Simulation summary

- V₈Al₄C₃N [#164]: DFT (r2SCAN) net magnetic moment μ 0.00 μ_B/atom
- Al₃BO₆ [#2]: DFT (r2SCAN) net magnetic moment μ 0.00 μ_B/atom
- SiO₂(0.7 nm)/HfO₂(1.8 nm)/WC heterostructure whose capping and oxygen planes respectively contain 1 Sc and 3 N atoms: PBEsol rigid separation work of separation (WoS) 7.66 J m⁻²
- ZrRhAs [#216]: hybrid DFT (HSE06) theoretical smallest direct gap 2.04 eV
- HgZn2F6 [P-31m]: r2SCAN+rVV10 atomic volume 13.0 A^3/atom
- AcIr [#221]: DFT-PBE net magnetic moment μ 0.00 μ_B/atom
- La₂Ga₃ [#63]: DFT-PBEsol net magnetic moment μ 0.00 μ_B/atom
- 10^19.05 cm⁻³ Na-doped SnS from growth at 350 °C and anion share 1: HSE (33% exact exchange) defect energies in mass action (remark: in holes, at the solubility limit) base-10 logarithm of the doping limit per cm³ 19.25
- CuSc2PS2 [R3m]: DFT (r2SCAN) net magnetic moment μ 0.00 μ_B/atom
- Ru: the Ru(0001) surface with 1 C and 3 O added, structure 670a8a: PBEsol E − E_initial -0.55 eV
- NaAu₂ [#227]: DFT-PBEsol crystallographic density Dx 11.68 g/cc, D(EF) 0.25 per eV per atom
- Pt2SnSb [Pmmn], (001) surface: DFT (r2SCAN) C adsorption energy with the functional used in this calculation 4.35 eV, E_ads of CH₃ (this calculation's functional) 0.81 eV, E_ads(C) − E_ads(CH₃) (functional of the try) 3.54 eV